r2SCAN run on Mn2IrGe (P4/mmm) finished: bare plasma frequency ωpl = 3.04 eV, r.m.s. Fermi speed = 3.76 ×10⁵ m/s, interconnect figure of merit ρλ = 21.9 ×10⁻¹⁶ Ω m², plasma frequency along the direction where it is lowest = 3.02 eV, largest principal plasma frequency = 3.06 eV, product of bulk resistivity and mean free path (ρ0λ) along the optimal axis = 18.4 ×10⁻¹⁶ Ω m²
r2SCAN run on Pd13Ag3 (Amm2) finished: bare plasma frequency ωpl = 4.39 eV, r.m.s. Fermi speed = 3.07 ×10⁵ m/s, interconnect figure of merit ρλ = 10.6 ×10⁻¹⁶ Ω m², plasma frequency along the direction where it is lowest = 4.09 eV, largest principal plasma frequency = 4.65 eV, product of bulk resistivity and mean free path (ρ0λ) along the optimal axis = 9.80 ×10⁻¹⁶ Ω m²
r2SCAN run on orthorhombic Zr3RhCu2 (#65) finished: bare plasma frequency ωpl = 4.19 eV, r.m.s. Fermi speed = 3.57 ×10⁵ m/s, interconnect figure of merit ρλ = 11.1 ×10⁻¹⁶ Ω m², plasma frequency along the direction where it is lowest = 3.33 eV, largest principal plasma frequency = 4.64 eV, product of bulk resistivity and mean free path (ρ0λ) along the optimal axis = 9.09 ×10⁻¹⁶ Ω m²
r2SCAN+rVV10 run on hexagonal La6FeBi2 (#189) finished: bare plasma frequency ωpl = 1.53 eV, r.m.s. Fermi speed = 1.48 ×10⁵ m/s, interconnect figure of merit ρλ = 33.2 ×10⁻¹⁶ Ω m², plasma frequency along the direction where it is lowest = 1.50 eV, largest principal plasma frequency = 1.59 eV, product of bulk resistivity and mean free path (ρ0λ) along the optimal axis = 31.1 ×10⁻¹⁶ Ω m²
r2SCAN run on Co5Ni2Rh2 (P-1) finished: bare plasma frequency ωpl = 5.13 eV, r.m.s. Fermi speed = 3.66 ×10⁵ m/s, interconnect figure of merit ρλ = 9.38 ×10⁻¹⁶ Ω m², plasma frequency along the direction where it is lowest = 4.90 eV, largest principal plasma frequency = 5.42 eV, product of bulk resistivity and mean free path (ρ0λ) along the optimal axis = 9.24 ×10⁻¹⁶ Ω m²
r2SCAN run on trigonal Rb2K6Au2O (#162) finished: bare plasma frequency ωpl = 2.00 eV, r.m.s. Fermi speed = 3.97 ×10⁵ m/s, interconnect figure of merit ρλ = 51.6 ×10⁻¹⁶ Ω m², plasma frequency along the direction where it is lowest = 1.24 eV, largest principal plasma frequency = 2.28 eV, product of bulk resistivity and mean free path (ρ0λ) along the optimal axis = 39.7 ×10⁻¹⁶ Ω m²
r2SCAN run on Ti3Pd4Zn4 (Immm) finished: bare plasma frequency ωpl = 2.93 eV, r.m.s. Fermi speed = 4.89 ×10⁵ m/s, interconnect figure of merit ρλ = 30.7 ×10⁻¹⁶ Ω m², plasma frequency along the direction where it is lowest = 0.83 eV, largest principal plasma frequency = 3.62 eV, product of bulk resistivity and mean free path (ρ0λ) along the optimal axis = 21.2 ×10⁻¹⁶ Ω m²
r2SCAN run on tetragonal Pd5AgBi (#123) finished: bare plasma frequency ωpl = 5.20 eV, r.m.s. Fermi speed = 5.73 ×10⁵ m/s, interconnect figure of merit ρλ = 11.7 ×10⁻¹⁶ Ω m², plasma frequency along the direction where it is lowest = 4.89 eV, largest principal plasma frequency = 5.78 eV, product of bulk resistivity and mean free path (ρ0λ) along the optimal axis = 10.1 ×10⁻¹⁶ Ω m²
r2SCAN run on Ca5Bi (Cmmm) finished: bare plasma frequency ωpl = 2.72 eV, r.m.s. Fermi speed = 4.01 ×10⁵ m/s, interconnect figure of merit ρλ = 29.1 ×10⁻¹⁶ Ω m², plasma frequency along the direction where it is lowest = 2.28 eV, largest principal plasma frequency = 3.10 eV, product of bulk resistivity and mean free path (ρ0λ) along the optimal axis = 25.0 ×10⁻¹⁶ Ω m²
r2SCAN run on monoclinic Mn2ScSe3 (#12) finished: bare plasma frequency ωpl = 0.93 eV, r.m.s. Fermi speed = 1.94 ×10⁵ m/s, interconnect figure of merit ρλ = 120 ×10⁻¹⁶ Ω m², plasma frequency along the direction where it is lowest = 0.86 eV, largest principal plasma frequency = 0.97 eV, product of bulk resistivity and mean free path (ρ0λ) along the optimal axis = 104 ×10⁻¹⁶ Ω m²
r2SCAN run on hexagonal Y2ZnIn3 (#194) finished: bare plasma frequency ωpl = 3.54 eV, r.m.s. Fermi speed = 5.28 ×10⁵ m/s, interconnect figure of merit ρλ = 21.7 ×10⁻¹⁶ Ω m², plasma frequency along the direction where it is lowest = 3.46 eV, largest principal plasma frequency = 3.69 eV, product of bulk resistivity and mean free path (ρ0λ) along the optimal axis = 20.9 ×10⁻¹⁶ Ω m²
r2SCAN run on monoclinic Ba2In2Sn2As (#12) finished: bare plasma frequency ωpl = 3.18 eV, r.m.s. Fermi speed = 7.60 ×10⁵ m/s, interconnect figure of merit ρλ = 39.2 ×10⁻¹⁶ Ω m², plasma frequency along the direction where it is lowest = 0.94 eV, largest principal plasma frequency = 3.89 eV, product of bulk resistivity and mean free path (ρ0λ) along the optimal axis = 26.7 ×10⁻¹⁶ Ω m²